Formula	Space group	System	Method	Remark	Result
polar orthorhombic (Pca21) Hf0.5Zr0.5O2 with Ta on 12.5% of the cation sites and N on 6.25% of the anion sites	-	σ = 0, single SQS configuration, Hf14Zr14Ta4O60N4	r2SCAN	not checked against measurements	mean optical permittivity 5.21
amorphous InGaZnO4 quenched at 270 K/ps	-	metal atom (of those within 4 Å) whose 1s level changes most at an O vacancy (charge +2)	LAK ΔSCF on r²SCAN geometries	not checked against measurements; a learned potential made the glass; some sites include a lasting rearrangement of the glass	scatter (1σ) of the core-level Zn 2p binding-energy shift (over 12 sites where that is Zn) 0.38 eV
3-atom Sb cluster on H-covered Si(100)-(2×1), each dimer atom bearing one H	-	-	r²SCAN+rVV10	this method missed its lab check; reactions weren't searched for, so a lower one may exist	energy of a form that breaks surface bonds, relative to the lowest intact form -0.88 eV
beta-Ga2O3	C2/m	Be on Ga's site next to S on O's site, charge 0, spin 1/2, on the Ga site with 4 O at a mean 1.84 Å and the O site with 3 Ga at a mean 1.91 Å, about Cs symmetry, nucleus: Be with 3 O at 1.61 to 1.62 Å and 1 S at 2.17 Å, part of the defect, 2.17 Å from the atom with the most spin	PBEsol on HSE06 geometries	this charge is never the stable one	isotropic ⁹Be hyperfine coupling a 1.48 MHz; axial ⁹Be hyperfine coupling b (A∥ = a + 2b) -0.46 MHz; quadrupole coupling eQVzz/h of ⁹Be 1.27 MHz; net spin on the atom (in its Voronoi cell) 0.005 electrons